LaSc₂In₃N₆ (No. 156) by PBEsol (remark: doubtful) → average ε∞ 10.49, direction-averaged lattice contribution to the thermal conductivity at 300 K 4.012 W/(m K), κph(300 K) perpendicular to the c axis 4.263 W/(m K), c-axis lattice thermal conductivity at 300 K 3.510 W/(m K), directionally averaged lattice thermal conductivity at 300 K without isotope scattering 4.014 W/(m K), directionally averaged long-wavelength refractive index 3.239
Rb₂CaF₄ (No. 139) by LDA → average ε∞ 2.138, directionally averaged long-wavelength refractive index 1.462, ne − no 0.006
Fr₂Ga₂Sb₂O (No. 12) by r2SCAN+D3(BJ) (remark: doubtful) → average ε∞ 7.996, directionally averaged long-wavelength refractive index 2.828
MoW₂N₆ (No. 21), at 1 gigapascals by r2SCAN (remark: doubtful) → average ε∞ 10.14, directionally averaged long-wavelength refractive index 3.185
AgInAt₄ (No. 82), +1.6% (001) biaxial strain, out-of-plane dimension fixed by PBEsol (remark: doubtful) → average ε∞ 6.112, directionally averaged long-wavelength refractive index 2.472
PdPbF₆ (No. 148), under biaxial strain of -1% in the (0001) plane by SG4 → average ε∞ 3.817, directionally averaged long-wavelength refractive index 1.954
Rb2K2SrCa3Sb4 (Fmm2) by SG4 → average ε∞ 6.367, directionally averaged long-wavelength refractive index 2.523
Na₂CuPS₄ (No. 82) by LDA → average ε∞ 5.883, directionally averaged long-wavelength refractive index 2.425, ne − no -0.097
AgZn₂AlSe₃S (No. 8) by PBEsol (remark: doubtful) → average ε∞ 7.176, directionally averaged long-wavelength refractive index 2.679
Sn₃Ge₃N₈ (No. 166) by PBEsol (remark: doubtful) → average ε∞ 7.968, direction-averaged lattice contribution to the thermal conductivity at 300 K 30.10 W/(m K), κph(300 K) perpendicular to the c axis 27.56 W/(m K), c-axis lattice thermal conductivity at 300 K 35.17 W/(m K), directionally averaged lattice thermal conductivity at 300 K without isotope scattering 31.53 W/(m K), directionally averaged long-wavelength refractive index 2.823
AlInSSe₂ (No. 9) by PBEsol → average ε∞ 6.694, directionally averaged long-wavelength refractive index 2.587
CsPbO₆I (No. 149) by LDA → average ε∞ 3.368, directionally averaged long-wavelength refractive index 1.835
NaZnP (No. 187) by PBEsol (remark: doubtful) → average ε∞ 9.023, directionally averaged long-wavelength refractive index 3.004
wurtzite gallium phosphide (No. 186), under biaxial strain of -1.5% in the (101̄0) plane by PBEsol (remark: doubtful) → average ε∞ 10.30, directionally averaged long-wavelength refractive index 3.209 [experimental value: unstrained GaP (cubic, F-43m): electronic permittivity = 9.1; unstrained GaP (sphalerite, F-43m): refractive index = 3.37]
Sc₄S₇O (No. 8) by r2SCAN → average ε∞ 7.753, directionally averaged long-wavelength refractive index 2.784
K₂TaSCl₅ (No. 107) by N12 → average ε∞ 3.210, directionally averaged long-wavelength refractive index 1.792, ne − no 0.065
RbICl2 (P63/mmc) by r2SCAN+D4 → average ε∞ 2.443, directionally averaged long-wavelength refractive index 1.563, ne − no 0.423
Y₃LuO₈ (No. 8) by r2SCAN → average ε∞ 3.898, directionally averaged long-wavelength refractive index 1.974
CaHOF (No. 31) by r2SCAN → average ε∞ 2.334, directionally averaged long-wavelength refractive index 1.528
Ba₂Bi₂O₂TeS₂ (No. 12) by PBEsol → average ε∞ 8.958, directionally averaged long-wavelength refractive index 2.993
Sr₃Ca₃SnS₈ (No. 166), under uniaxial strain of +3% in the [112̄0] direction, other dimensions fixed by PBEsol (remark: doubtful) → average ε∞ 5.027, directionally averaged long-wavelength refractive index 2.242
Rb2TeF4Br2 (I4/mmm) by LDA → average ε∞ 3.036, directionally averaged long-wavelength refractive index 1.742, ne − no 0.540
ReO3-type aluminium fluoride by r2SCAN+D3(BJ)-ATM → average ε∞ 1.854, directionally averaged long-wavelength refractive index 1.361, ne − no 0.000 [experimental value: AlF3 (triclinic): refractive index = 1.38 (at 589 nm)]
BaAu₂O₄ (No. 88) by EV93 → average ε∞ 5.918, directionally averaged long-wavelength refractive index 2.433
Mg5O2Te3 (I-4m2) by LDA (remark: doubtful) → average ε∞ 5.862, directionally averaged long-wavelength refractive index 2.421, ne − no -0.012
Ca2AgAlS4 (I-42m) by r2SCAN+D3(BJ) → average ε∞ 4.282, directionally averaged long-wavelength refractive index 2.069, ne − no -0.074
KScSTe (No. 160) by r2SCAN+D3(BJ)-ATM → average ε∞ 6.578, directionally averaged long-wavelength refractive index 2.565
Y₂Ag₂Te₃Se (No. 8) by PBEsol (remark: doubtful) → average ε∞ 11.68, directionally averaged long-wavelength refractive index 3.418
Sc2S2Te (Immm) by PBEsol (remark: doubtful) → average ε∞ 10.99, directionally averaged long-wavelength refractive index 3.316
PbHfO₃ (lead hafnate) (No. 8) by PBEsol → average ε∞ 6.072, directionally averaged long-wavelength refractive index 2.464
Sr₂Ca₄TeSe₅ (No. 5) by PBEsol → average ε∞ 5.890, directionally averaged long-wavelength refractive index 2.427
Mg₂Cd₄S₃Se₃ (No. 156) by PBEsol (remark: doubtful) → average ε∞ 5.975, directionally averaged long-wavelength refractive index 2.444